Relaxed structures from a DFT study of these cases:
- trihydrido(trimethylamine)aluminium adsorbed on a full inhibitor layer of aniline (bound by aniline → C6H6N* + ½ H2; 4.5 per nm²) on bare TiN(100)
- the reaction [C6H5N]H* + AlH3(NMe3) → [C6H5N]AlH2(NMe3)* + H2 (AlH3(NMe3) = trihydrido(trimethylamine)aluminium) at a full inhibitor layer of aniline (bound by aniline → C6H6N* + ½ H2; 4.5 per nm²) on bare TiN(100)
- the reaction AlH3(NMe3) → AlH3* + NMe3* (AlH3(NMe3) = trihydrido(trimethylamine)aluminium) at a full inhibitor layer of aniline (bound by aniline → C6H6N* + ½ H2; 4.5 per nm²) on bare TiN(100)
- trihydrido(trimethylamine)aluminium adsorbed on a full inhibitor layer of aniline (bound by aniline → C6H6N* + ½ H2; 4.5 per nm²), less one molecule per cell, on bare TiN(100)
- the reaction [C6H5N]H* + AlH3(NMe3) → [C6H5N]AlH2(NMe3)* + H2 (AlH3(NMe3) = trihydrido(trimethylamine)aluminium) at a full inhibitor layer of aniline (bound by aniline → C6H6N* + ½ H2; 4.5 per nm²), less one molecule per cell, on bare TiN(100)

They can include metastable forms and reference structures, such as a clean host or a free molecule. Learned potentials proposed many of the starting structures, and made any amorphous part.

A slab (AlC51H60N89Ti80), relaxed in r2SCAN+rVV10 with the first 80 atoms held:
281
Lattice="13.3585 0 0 0 13.3585 0 0 0 30" pbc="T T F"
N 0 0 6
N 6.679 0 6
Ti 4.676 0.668 6
Ti 11.355 0.668 6
N 2.672 1.336 6
N 9.351 1.336 6
Ti 0.668 2.004 6
Ti 7.347 2.004 6
N 5.343 2.672 6
N 12.023 2.672 6
Ti 3.34 3.34 6
Ti 10.019 3.34 6
N 1.336 4.008 6
N 8.015 4.008 6
Ti 6.011 4.676 6
Ti 12.691 4.676 6
N 4.008 5.343 6
N 10.687 5.343 6
Ti 2.004 6.011 6
Ti 8.683 6.011 6
N 0 6.679 6
N 6.679 6.679 6
Ti 4.676 7.347 6
Ti 11.355 7.347 6
N 2.672 8.015 6
N 9.351 8.015 6
Ti 0.668 8.683 6
Ti 7.347 8.683 6
N 5.343 9.351 6
N 12.023 9.351 6
Ti 3.34 10.019 6
Ti 10.019 10.019 6
N 1.336 10.687 6
N 8.015 10.687 6
Ti 6.011 11.355 6
Ti 12.691 11.355 6
N 4.008 12.023 6
N 10.687 12.023 6
Ti 2.004 12.691 6
Ti 8.683 12.691 6
Ti 0 0 8.112
Ti 6.679 0 8.112
N 4.676 0.668 8.112
N 11.355 0.668 8.112
Ti 2.672 1.336 8.112
Ti 9.351 1.336 8.112
N 0.668 2.004 8.112
N 7.347 2.004 8.112
Ti 5.343 2.672 8.112
Ti 12.023 2.672 8.112
N 3.34 3.34 8.112
N 10.019 3.34 8.112
Ti 1.336 4.008 8.112
Ti 8.015 4.008 8.112
N 6.011 4.676 8.112
N 12.691 4.676 8.112
Ti 4.008 5.343 8.112
Ti 10.687 5.343 8.112
N 2.004 6.011 8.112
N 8.683 6.011 8.112
Ti 0 6.679 8.112
Ti 6.679 6.679 8.112
N 4.676 7.347 8.112
N 11.355 7.347 8.112
Ti 2.672 8.015 8.112
Ti 9.351 8.015 8.112
N 0.668 8.683 8.112
N 7.347 8.683 8.112
Ti 5.343 9.351 8.112
Ti 12.023 9.351 8.112
N 3.34 10.019 8.112
N 10.019 10.019 8.112
Ti 1.336 10.687 8.112
Ti 8.015 10.687 8.112
N 6.011 11.355 8.112
N 12.691 11.355 8.112
Ti 4.008 12.023 8.112
Ti 10.687 12.023 8.112
N 2.004 12.691 8.112
N 8.683 12.691 8.112
Ti 11.379 0.65 10.223
Ti 4.7 0.651 10.22
N 2.678 1.329 10.236
N 9.357 1.328 10.238
Ti 0.67 2.002 10.23
Ti 7.349 2.003 10.232
N 5.338 2.679 10.242
N 12.017 2.678 10.241
Ti 3.311 3.356 10.222
Ti 9.991 3.354 10.222
Ti 6.056 4.688 10.23
Ti 12.735 4.687 10.23
N 4.007 5.343 10.249
N 10.687 5.343 10.248
Ti 1.961 6.004 10.222
Ti 8.64 6.003 10.221
Ti 4.698 7.33 10.222
Ti 11.379 7.33 10.221
N 2.677 8.008 10.237
N 9.357 8.008 10.238
Ti 0.67 8.682 10.232
Ti 7.349 8.682 10.23
N 5.338 9.358 10.241
N 12.017 9.358 10.242
Ti 3.311 10.033 10.223
Ti 9.991 10.035 10.223
Ti 6.056 11.367 10.231
Ti 12.735 11.366 10.232
N 4.008 12.022 10.248
N 10.687 12.022 10.25
Ti 1.961 12.682 10.222
Ti 8.64 12.683 10.223
N 6.677 0.007 10.259
N 13.356 0.006 10.259
N 1.338 4.001 10.254
N 8.017 4.001 10.254
N 6.676 6.687 10.258
N 13.356 6.686 10.258
N 1.338 10.68 10.256
N 8.018 10.681 10.255
Ti 2.666 1.341 12.222
Ti 9.342 1.341 12.224
Ti 5.35 2.664 12.224
Ti 12.03 2.662 12.223
Ti 4.001 5.345 12.238
Ti 10.681 5.344 12.237
Ti 2.661 8.019 12.226
Ti 9.343 8.02 12.224
Ti 5.351 9.343 12.223
Ti 12.03 9.343 12.224
Ti 4.001 12.025 12.237
Ti 10.682 12.025 12.24
N 4.645 0.669 12.325
N 11.327 0.668 12.332
N 0.671 2.005 12.329
N 7.349 2.006 12.335
N 3.36 3.331 12.337
N 10.041 3.33 12.335
N 6.005 4.68 12.341
N 12.684 4.678 12.34
N 2.014 6.016 12.326
N 8.694 6.017 12.324
N 4.645 7.348 12.328
N 11.324 7.347 12.328
N 0.67 8.685 12.335
N 7.35 8.686 12.332
N 3.361 10.011 12.334
N 10.04 10.011 12.336
N 6.005 11.358 12.342
N 12.686 11.357 12.347
N 2.016 12.695 12.328
N 8.694 12.696 12.327
Ti 1.367 4 12.538
Ti 8.049 4.004 12.535
Ti 6.651 6.673 12.522
Ti 13.328 6.669 12.523
Ti 1.371 10.682 12.537
Ti 8.05 10.681 12.537
Ti 6.649 13.349 12.527
Ti 13.334 13.348 12.523
H 2.796 1.721 14.437
H 9.503 1.748 14.437
H 9.553 8.44 14.444
H 2.939 8.479 14.395
N 6.571 0.167 14.493
N 13.286 0.185 14.496
N 1.42 4.038 14.497
N 8.122 4.059 14.496
N 13.257 6.842 14.492
N 6.592 6.866 14.489
N 1.446 10.715 14.507
N 8.117 10.722 14.5
H 5.189 4.584 14.604
H 11.833 4.567 14.603
H 5.146 11.25 14.613
H 11.895 11.262 14.646
H 0.478 0.997 14.77
H 7.123 0.975 14.779
H 1.033 4.927 14.811
H 7.751 4.954 14.813
H 0.458 7.644 14.779
H 7.141 7.677 14.77
H 1.053 11.593 14.845
H 7.722 11.606 14.82
C 2.467 2.044 15.423
C 9.116 2.035 15.412
C 2.504 8.698 15.369
C 9.158 8.72 15.419
C 5.24 5.13 15.541
C 11.889 5.113 15.54
C 1.777 3.263 15.568
C 8.438 3.261 15.561
C 5.957 6.342 15.592
C 12.612 6.321 15.591
C 1.78 9.895 15.551
C 8.451 9.93 15.566
C 5.213 11.793 15.551
C 11.907 11.841 15.564
C 5.936 13.002 15.598
C 12.62 13.057 15.597
H 3.356 6.935 16.231
H 9.917 0.278 16.329
H 10.003 6.985 16.343
H 3.374 0.345 16.355
C 2.81 7.85 16.423
C 9.409 1.22 16.494
C 2.842 1.275 16.514
C 9.471 7.915 16.504
H 4.212 3.61 16.635
H 10.849 3.598 16.634
C 4.712 4.567 16.694
C 11.357 4.552 16.693
H 4.193 10.272 16.654
H 10.83 10.363 16.671
C 4.697 11.228 16.71
C 11.328 11.323 16.714
C 6.051 0.287 16.848
C 12.679 0.39 16.826
C 6.063 6.986 16.842
C 12.718 6.964 16.841
H 6.568 1.239 16.899
H 13.202 1.34 16.872
C 8.103 3.644 16.879
C 1.477 3.669 16.888
H 6.584 7.935 16.898
H 13.242 7.911 16.897
C 1.424 10.219 16.88
C 8.108 10.308 16.884
H 0.951 4.607 17.037
H 7.603 4.594 17.036
H 7.584 11.246 17.038
H 0.886 11.145 17.063
C 2.435 8.184 17.718
C 9.061 1.615 17.781
C 2.562 1.713 17.804
C 9.116 8.305 17.79
C 4.846 5.203 17.924
C 11.495 5.186 17.923
C 1.754 9.381 17.931
C 4.855 11.859 17.939
C 11.398 12.014 17.919
C 8.417 2.838 17.959
C 1.873 2.913 17.977
C 5.521 6.42 17.983
C 12.175 6.401 17.983
C 8.441 9.513 17.966
C 5.525 13.079 17.995
C 12.067 13.236 17.956
H 2.673 7.521 18.54
H 9.285 0.975 18.624
H 9.36 7.674 18.635
H 2.901 1.145 18.66
H 4.434 4.749 18.817
H 11.08 4.736 18.816
H 4.472 11.403 18.844
H 10.925 11.609 18.806
H 5.631 0.235 18.944
H 12.105 0.45 18.877
H 5.628 6.94 18.929
H 12.283 6.921 18.929
H 1.461 9.656 18.938
H 8.141 3.166 18.956
H 1.652 3.261 18.98
H 8.159 9.839 18.961
H 2.259 12.072 19.438
H 1.06 0.013 19.542
H 0.528 11.681 19.651
C 1.327 12.383 19.91
H 4.197 13.185 21.023
H 2.301 1.774 21.192
H 2.856 10.829 21.411
N 1.509 12.44 21.374
H 13.315 0.472 21.631
H 1.148 10.368 21.642
Al 2.948 0.446 21.818
H 12.81 12.126 21.778
C 1.914 11.113 21.878
C 0.24 12.849 22.009
H 2.052 11.167 22.957
H 0.381 12.91 23.087
H 2.98 0.337 23.416

A slab (AlC51H60N89Ti80), relaxed in r2SCAN+rVV10 with the first 80 atoms held:
281
Lattice="13.3585 0 0 0 13.3585 0 0 0 30" pbc="T T F"
N 0 0 6
N 6.679 0 6
Ti 4.676 0.668 6
Ti 11.355 0.668 6
N 2.672 1.336 6
N 9.351 1.336 6
Ti 0.668 2.004 6
Ti 7.347 2.004 6
N 5.343 2.672 6
N 12.023 2.672 6
Ti 3.34 3.34 6
Ti 10.019 3.34 6
N 1.336 4.008 6
N 8.015 4.008 6
Ti 6.011 4.676 6
Ti 12.691 4.676 6
N 4.008 5.343 6
N 10.687 5.343 6
Ti 2.004 6.011 6
Ti 8.683 6.011 6
N 0 6.679 6
N 6.679 6.679 6
Ti 4.676 7.347 6
Ti 11.355 7.347 6
N 2.672 8.015 6
N 9.351 8.015 6
Ti 0.668 8.683 6
Ti 7.347 8.683 6
N 5.343 9.351 6
N 12.023 9.351 6
Ti 3.34 10.019 6
Ti 10.019 10.019 6
N 1.336 10.687 6
N 8.015 10.687 6
Ti 6.011 11.355 6
Ti 12.691 11.355 6
N 4.008 12.023 6
N 10.687 12.023 6
Ti 2.004 12.691 6
Ti 8.683 12.691 6
Ti 0 0 8.112
Ti 6.679 0 8.112
N 4.676 0.668 8.112
N 11.355 0.668 8.112
Ti 2.672 1.336 8.112
Ti 9.351 1.336 8.112
N 0.668 2.004 8.112
N 7.347 2.004 8.112
Ti 5.343 2.672 8.112
Ti 12.023 2.672 8.112
N 3.34 3.34 8.112
N 10.019 3.34 8.112
Ti 1.336 4.008 8.112
Ti 8.015 4.008 8.112
N 6.011 4.676 8.112
N 12.691 4.676 8.112
Ti 4.008 5.343 8.112
Ti 10.687 5.343 8.112
N 2.004 6.011 8.112
N 8.683 6.011 8.112
Ti 0 6.679 8.112
Ti 6.679 6.679 8.112
N 4.676 7.347 8.112
N 11.355 7.347 8.112
Ti 2.672 8.015 8.112
Ti 9.351 8.015 8.112
N 0.668 8.683 8.112
N 7.347 8.683 8.112
Ti 5.343 9.351 8.112
Ti 12.023 9.351 8.112
N 3.34 10.019 8.112
N 10.019 10.019 8.112
Ti 1.336 10.687 8.112
Ti 8.015 10.687 8.112
N 6.011 11.355 8.112
N 12.691 11.355 8.112
Ti 4.008 12.023 8.112
Ti 10.687 12.023 8.112
N 2.004 12.691 8.112
N 8.683 12.691 8.112
Ti 4.701 0.652 10.222
Ti 11.38 0.651 10.224
N 2.678 1.329 10.238
N 9.357 1.329 10.239
Ti 0.67 2.002 10.232
Ti 7.349 2.003 10.234
N 5.338 2.679 10.243
N 12.017 2.678 10.242
Ti 3.311 3.356 10.224
Ti 9.99 3.354 10.224
Ti 6.056 4.687 10.231
Ti 12.736 4.686 10.231
N 10.687 5.343 10.25
Ti 1.961 6.005 10.223
Ti 8.64 6.004 10.222
Ti 4.699 7.331 10.224
Ti 11.38 7.331 10.223
N 2.678 8.009 10.239
N 9.358 8.009 10.239
Ti 0.671 8.682 10.234
Ti 7.35 8.682 10.233
N 5.338 9.357 10.242
N 12.017 9.357 10.243
Ti 3.31 10.033 10.224
Ti 9.99 10.034 10.225
Ti 6.057 11.366 10.231
Ti 12.735 11.366 10.231
N 4.008 12.022 10.249
Ti 1.961 12.683 10.222
Ti 8.64 12.684 10.223
N 6.677 0.006 10.26
N 13.356 0.006 10.26
N 1.338 4.002 10.255
N 8.017 4.001 10.256
N 4.007 5.344 10.251
N 6.677 6.686 10.259
N 13.356 6.685 10.259
N 1.338 10.681 10.256
N 8.018 10.681 10.256
N 10.687 12.023 10.251
Ti 2.664 1.341 12.223
Ti 9.342 1.341 12.226
Ti 5.352 2.664 12.225
Ti 12.032 2.662 12.224
Ti 4.001 5.346 12.24
Ti 10.68 5.345 12.239
Ti 2.661 8.021 12.229
Ti 9.343 8.022 12.226
Ti 5.354 9.342 12.224
Ti 12.033 9.342 12.225
Ti 4.002 12.025 12.238
Ti 10.682 12.025 12.24
N 4.645 0.669 12.326
N 11.327 0.669 12.33
N 0.672 2.005 12.329
N 7.35 2.006 12.333
N 3.36 3.332 12.337
N 10.041 3.331 12.335
N 6.006 4.679 12.341
N 12.684 4.678 12.34
N 2.014 6.015 12.325
N 8.695 6.016 12.323
N 4.646 7.349 12.327
N 11.325 7.348 12.327
N 0.67 8.685 12.332
N 7.351 8.686 12.329
N 3.362 10.012 12.333
N 10.041 10.011 12.335
N 6.006 11.358 12.341
N 12.685 11.358 12.344
N 2.016 12.695 12.325
N 8.694 12.696 12.326
Ti 1.369 4 12.532
Ti 8.049 4.003 12.534
Ti 6.652 6.668 12.519
Ti 13.328 6.666 12.521
Ti 1.37 10.684 12.536
Ti 8.05 10.683 12.537
Ti 6.648 13.348 12.52
Ti 13.331 13.347 12.518
H 2.852 1.75 14.443
H 9.542 1.755 14.437
H 9.572 8.443 14.438
H 2.947 8.476 14.4
N 6.573 0.172 14.491
N 13.282 0.181 14.492
N 1.423 4.036 14.498
N 8.118 4.044 14.499
N 13.258 6.84 14.488
N 6.595 6.861 14.484
N 1.44 10.709 14.5
N 8.117 10.717 14.5
H 5.17 4.588 14.616
H 11.803 4.578 14.606
H 5.099 11.281 14.595
H 11.844 11.278 14.631
H 0.482 0.987 14.768
H 7.135 0.971 14.779
H 1.021 4.918 14.814
H 7.729 4.93 14.821
H 0.469 7.635 14.776
H 7.151 7.667 14.764
H 1.041 11.583 14.839
H 7.716 11.595 14.825
C 9.147 2.034 15.412
C 2.49 2.052 15.425
C 2.504 8.697 15.37
C 9.169 8.716 15.413
C 11.879 5.122 15.544
C 1.772 9.889 15.546
C 5.196 11.807 15.541
C 8.446 3.248 15.563
C 1.779 3.26 15.568
C 5.233 5.139 15.55
C 5.96 6.345 15.592
C 12.617 6.321 15.591
C 8.455 9.922 15.563
C 11.9 11.837 15.561
C 5.945 13 15.596
C 12.637 13.038 15.599
H 3.372 6.95 16.249
H 9.99 0.296 16.33
H 10.021 6.982 16.332
H 3.399 0.355 16.359
C 2.817 7.861 16.434
C 9.462 1.227 16.496
C 2.855 1.278 16.516
C 9.485 7.909 16.496
H 10.836 3.617 16.646
H 4.166 10.285 16.636
H 4.19 3.639 16.658
C 4.7 4.591 16.709
C 11.354 4.565 16.702
H 10.83 10.354 16.668
C 4.69 11.23 16.698
C 11.348 11.303 16.717
C 12.744 0.341 16.841
C 6.075 6.997 16.837
C 12.744 6.959 16.842
C 6.093 0.259 16.855
H 6.635 1.195 16.916
H 13.284 1.281 16.889
C 8.109 3.626 16.882
C 1.457 3.655 16.887
H 6.604 7.942 16.885
H 13.281 7.898 16.894
C 1.401 10.215 16.871
C 8.109 10.294 16.882
H 0.921 4.587 17.037
H 7.592 4.567 17.04
H 0.848 11.133 17.044
H 7.581 11.228 17.038
C 2.436 8.202 17.725
C 9.114 1.618 17.783
C 2.544 1.699 17.804
C 9.127 8.293 17.783
C 4.842 5.236 17.933
C 11.513 5.194 17.932
C 1.735 9.389 17.93
C 4.883 11.829 17.939
C 11.473 11.961 17.936
C 8.444 2.828 17.963
C 1.843 2.893 17.975
C 5.529 6.448 17.984
C 12.208 6.401 17.989
C 8.446 9.497 17.962
C 5.58 13.035 18.001
C 12.167 13.169 17.981
H 9.362 0.986 18.627
H 2.686 7.557 18.558
H 9.377 7.663 18.627
H 2.861 1.109 18.653
H 11.102 4.746 18.829
H 4.423 4.797 18.83
H 4.517 11.34 18.835
H 11.031 11.537 18.83
H 12.252 0.356 18.914
H 12.338 6.917 18.934
H 5.637 6.979 18.924
H 1.432 9.656 18.936
H 5.741 0.171 18.954
H 1.594 3.243 18.972
H 8.172 3.157 18.96
H 8.161 9.818 18.958
H 2.145 12.046 19.315
H 1.129 0.013 19.928
H 0.565 11.686 20.045
C 1.439 12.335 20.094
H 3.77 10.077 20.602
H 3.955 12.799 20.694
H 2.971 0.766 21.371
N 2.078 12.198 21.42
H 1.26 9.505 21.496
C 3.265 13.075 21.489
Al 2.653 10.269 21.738
H 0.786 0.258 22.328
H 0.254 11.915 22.424
C 1.115 12.581 22.472
H 3.754 12.938 22.453
H 3.179 10.376 23.251
H 1.591 12.478 23.446

A slab (AlC51H60N89Ti80), relaxed in r2SCAN+rVV10 with the first 80 atoms held:
281
Lattice="13.3585 0 0 0 13.3585 0 0 0 30" pbc="T T F"
N 0 0 6
N 6.679 0 6
Ti 4.676 0.668 6
Ti 11.355 0.668 6
N 2.672 1.336 6
N 9.351 1.336 6
Ti 0.668 2.004 6
Ti 7.347 2.004 6
N 5.343 2.672 6
N 12.023 2.672 6
Ti 3.34 3.34 6
Ti 10.019 3.34 6
N 1.336 4.008 6
N 8.015 4.008 6
Ti 6.011 4.676 6
Ti 12.691 4.676 6
N 4.008 5.343 6
N 10.687 5.343 6
Ti 2.004 6.011 6
Ti 8.683 6.011 6
N 0 6.679 6
N 6.679 6.679 6
Ti 4.676 7.347 6
Ti 11.355 7.347 6
N 2.672 8.015 6
N 9.351 8.015 6
Ti 0.668 8.683 6
Ti 7.347 8.683 6
N 5.343 9.351 6
N 12.023 9.351 6
Ti 3.34 10.019 6
Ti 10.019 10.019 6
N 1.336 10.687 6
N 8.015 10.687 6
Ti 6.011 11.355 6
Ti 12.691 11.355 6
N 4.008 12.023 6
N 10.687 12.023 6
Ti 2.004 12.691 6
Ti 8.683 12.691 6
Ti 0 0 8.112
Ti 6.679 0 8.112
N 4.676 0.668 8.112
N 11.355 0.668 8.112
Ti 2.672 1.336 8.112
Ti 9.351 1.336 8.112
N 0.668 2.004 8.112
N 7.347 2.004 8.112
Ti 5.343 2.672 8.112
Ti 12.023 2.672 8.112
N 3.34 3.34 8.112
N 10.019 3.34 8.112
Ti 1.336 4.008 8.112
Ti 8.015 4.008 8.112
N 6.011 4.676 8.112
N 12.691 4.676 8.112
Ti 4.008 5.343 8.112
Ti 10.687 5.343 8.112
N 2.004 6.011 8.112
N 8.683 6.011 8.112
Ti 0 6.679 8.112
Ti 6.679 6.679 8.112
N 4.676 7.347 8.112
N 11.355 7.347 8.112
Ti 2.672 8.015 8.112
Ti 9.351 8.015 8.112
N 0.668 8.683 8.112
N 7.347 8.683 8.112
Ti 5.343 9.351 8.112
Ti 12.023 9.351 8.112
N 3.34 10.019 8.112
N 10.019 10.019 8.112
Ti 1.336 10.687 8.112
Ti 8.015 10.687 8.112
N 6.011 11.355 8.112
N 12.691 11.355 8.112
Ti 4.008 12.023 8.112
Ti 10.687 12.023 8.112
N 2.004 12.691 8.112
N 8.683 12.691 8.112
Ti 11.384 0.633 10.221
Ti 4.695 0.654 10.224
N 2.682 1.336 10.245
N 9.358 1.329 10.23
Ti 0.678 2.003 10.236
Ti 7.349 2.002 10.22
N 5.335 2.67 10.243
N 12.023 2.676 10.235
Ti 9.992 3.347 10.21
Ti 3.329 3.393 10.235
N 8.014 4.001 10.249
Ti 6.028 4.66 10.224
Ti 12.738 4.699 10.227
N 10.696 5.342 10.237
Ti 1.986 5.993 10.247
Ti 8.669 5.991 10.213
N 6.676 6.681 10.231
Ti 4.659 7.305 10.219
Ti 11.378 7.354 10.223
N 2.666 8.011 10.237
N 9.356 8.014 10.244
Ti 7.353 8.709 10.22
N 5.331 9.351 10.234
N 12.019 9.362 10.244
Ti 3.314 10.034 10.221
N 8.022 10.686 10.239
Ti 6.033 11.376 10.222
N 3.998 12.027 10.243
N 10.687 12.023 10.225
Ti 1.956 12.675 10.229
Ti 8.649 12.681 10.227
N 0.002 0.004 10.264
N 6.676 0.007 10.251
N 1.341 4.001 10.261
N 4.009 5.343 10.267
N 0.004 6.686 10.265
Ti 0.65 8.684 10.252
Ti 10.032 10.038 10.285
N 1.335 10.677 10.267
Ti 12.722 11.358 10.25
Ti 2.669 1.331 12.227
Ti 9.33 1.351 12.219
Ti 5.361 2.674 12.237
Ti 12.031 2.66 12.21
Ti 10.669 5.337 12.223
Ti 6.679 6.668 12.218
Ti 2.664 8.022 12.226
Ti 9.323 7.966 12.237
Ti 5.34 9.346 12.22
Ti 4.019 12.022 12.239
N 4.654 0.672 12.338
N 11.334 0.69 12.319
N 0.672 2.003 12.329
N 7.354 1.998 12.308
N 3.373 3.333 12.343
N 10.033 3.337 12.326
N 6.034 4.659 12.306
N 12.683 4.675 12.334
N 2.012 6.013 12.331
N 8.68 6.009 12.345
N 11.317 7.336 12.311
N 4.677 7.372 12.323
N 7.342 8.668 12.324
Ti 12.056 9.334 12.339
N 3.358 10.008 12.333
N 12.703 11.38 12.343
Ti 10.688 12.091 12.286
N 2.013 12.692 12.349
N 8.685 12.708 12.308
N 0.665 8.675 12.364
N 10.008 10.008 12.412
Ti 7.943 10.686 12.366
N 5.995 11.359 12.352
Ti 6.654 0.011 12.528
Ti 1.384 4.006 12.537
Ti 8.048 3.998 12.527
Ti 4.062 5.378 12.559
Ti 13.307 6.633 12.553
Ti 1.383 10.687 12.565
Ti 13.336 13.338 12.602
H 11.765 9.506 14.137
H 10.631 11.946 14.148
H 9.829 1.811 14.297
H 6.276 8.899 14.29
H 2.183 8.061 14.366
Al 10.186 10.344 14.407
N 6.703 0.167 14.487
N 13.256 0.222 14.547
H 2.375 1.477 14.463
N 8.059 3.903 14.5
N 1.473 4.022 14.49
N 4.419 5.728 14.5
N 13.131 6.699 14.511
N 1.507 10.678 14.55
N 8.242 10.744 14.47
H 0.28 1.164 14.63
H 4.582 3.089 14.631
H 11.918 4.299 14.622
H 4.757 11.649 14.592
H 4.428 6.72 14.71
H 8.907 7.545 14.702
H 8.263 11.751 14.653
H 7.401 0.855 14.769
H 1.211 4.96 14.792
H 0.088 7.629 14.784
H 7.435 4.598 14.907
H 1.267 11.599 14.912
C 9.362 1.968 15.268
C 6.447 9.269 15.295
C 2.219 1.914 15.448
H 9.729 6.147 15.416
H 10.559 7.713 15.38
C 2.14 8.469 15.371
H 12.451 11.144 15.355
C 8.526 3.082 15.494
C 9.594 7.235 15.535
C 7.479 10.171 15.526
C 5.001 12.132 15.536
C 1.772 3.239 15.573
C 4.798 3.595 15.57
C 12.038 4.79 15.583
C 4.713 4.99 15.629
C 12.646 6.058 15.632
C 1.732 9.799 15.577
C 6.042 13.067 15.601
C 12.836 13.208 15.812
H 10.337 9.911 15.91
H 10.364 0.263 16.079
H 4.766 8.245 16.099
C 12.412 11.908 16.12
H 2.653 6.57 16.192
C 9.754 1.128 16.304
C 5.643 8.829 16.331
H 2.785 0.097 16.401
C 2.393 7.596 16.417
C 2.46 1.116 16.549
H 7.338 6.422 16.484
H 4.982 1.776 16.627
H 13.138 1.816 16.64
H 3.602 10.955 16.609
C 4.993 2.846 16.708
H 11.165 3.177 16.675
C 11.63 4.15 16.742
C 4.359 11.715 16.685
C 8.157 3.32 16.833
N 9.017 7.622 16.787
C 7.734 10.553 16.846
C 6.413 0.164 16.879
C 12.841 0.797 16.855
H 7.218 0.876 16.95
C 1.63 3.735 16.886
C 4.9 5.582 16.895
C 12.771 6.665 16.896
C 1.587 10.189 16.932
H 7.482 4.136 17.036
H 1.287 4.755 17.023
H 4.87 6.654 16.991
H 13.181 7.666 16.956
H 8.54 11.252 17.042
H 1.282 11.205 17.147
C 8.046 6.68 17.274
H 10.735 8.609 17.436
C 12.014 11.58 17.41
C 9.402 1.412 17.617
H 8.526 5.758 17.637
C 5.901 9.205 17.637
H 11.689 10.567 17.61
C 2.29 8.02 17.735
C 2.307 1.622 17.832
C 9.89 8.064 17.849
C 8.614 2.531 17.87
C 6.966 10.062 17.888
C 4.692 12.226 17.934
C 1.9 2.943 17.987
C 5.143 3.438 17.955
C 11.821 4.737 17.988
C 5.106 4.821 18.035
C 1.871 9.326 17.976
C 5.743 13.128 18.021
C 12.476 0.453 18.141
C 12.394 6.002 18.052
H 7.475 7.119 18.094
H 9.726 0.762 18.418
H 10.272 7.226 18.45
H 5.255 8.868 18.44
C 12.054 12.518 18.433
H 2.491 7.332 18.547
H 9.334 8.736 18.511
H 2.503 0.992 18.691
H 5.277 2.824 18.837
H 4.168 11.882 18.819
H 12.506 1.212 18.915
H 8.311 2.77 18.884
H 11.513 4.218 18.887
H 7.175 10.388 18.9
H 6.054 0.168 18.982
H 1.782 3.366 18.979
H 5.231 5.325 18.988
H 12.534 6.492 19.009
H 1.758 9.684 18.994
H 11.758 12.245 19.44
